DFT results

monoclinic Hf3 P1 Te3 [P2_1/m], (010) facet, thickness t = 7.6 Å | r2SCAN+SOC (remark: doubtful: it includes the strain energy of another functional's geometry) | surface formation energy 1.0 J/m^2
hexagonal Ti5 Zr1 [P-62m], (10-10) facet, thickness t = 17.7 Å | LDA | workfunction 3.4 eV
tetragonal Ge1 Hf1 Ti1 [P4/nmm], Hf-site Nb (Nb_Hf), 1 out of 8 | r2SCAN+SOC | N(E) within ~0.4 eV of E_F 0.706 states/eV per atom
tetragonal Ag1 La2 Pt3 Sn4 [P-4m2], Sn-site Ge (Ge_Sn) (site 2 of 3), 1 out of 16 | SevenNet-l3i5 (machine-learned potential) | ΔE_sub 0.0 eV
trigonal Al2 In3 N6 Sc1 [P31m] | PBEsol | incompressibility 157 GPa
orthorhombic In1 Nb12 Pd3 [Pmmm] | HSE06 | N(E) within ~0.4 eV of E_F 0.842 states/eV per atom
orthorhombic Mo2 Rh1 Ta3 [Cmmm], (010) facet, thickness t = 13.4 Å | r2SCAN+SOC | N(E) within ~0.2 eV of E_F 0.752 states/eV per atom
tetragonal Ba1 O8 Ta5 [P4/m], neutral O-site vacancy (V_O) (site 2 of 2), supercell size: 28 atoms, reference: pure elements | PBEsol | defect formation enthalpy ΔH_f 5.9 eV